We ran B3LYP-D4/C-PCM with 12 explicit outer waters on [Hf(C6H4O2)2(OH)(H2O)2]⁻(aq) (pentagonal bipyramidal, singlet, ligand bound by 4 phenolic O; ligand, in any protonation state: catecholate) and found that its average hafnium–phenolic O bond length is 2.172 Å, its Hf–O(H) bond length (avg.) is 2.053 Å, its mean Hf–O(water) bond distance is 2.274 Å, its number of H-bonds donated to outer-shell waters is 5 and its total number of HBs accepted from the outer solvating waters is 8.